DFT results

MACE-MPA-0 (machine-learned potential) run on SnBrI, sheet, in the unit cell of PbBrI finished: minimum optical phonon frequency ω_min at the Γ point (imaginary modes negative) = 33.94 cm^-1
DFT-r2SCAN run on HfMoN2 (P-6m2), +1% biaxial strain in the (0001) plane finished: minimum optical phonon frequency ω_min at the Γ point (imaginary modes negative) = 91.72 cm^-1
MACE-MPA-0 (machine-learned potential) run on Ni3AuSn2 (P-3m1) finished: minimum optical phonon frequency ω_min at the Γ point (imaginary modes negative) = 65.69 cm^-1
rVV10 run on WMoTe4 (P-6m2), +1.6% uniaxial strain along [1-100] finished: minimum optical phonon frequency ω_min at the Γ point (imaginary modes negative) = 21.57 cm^-1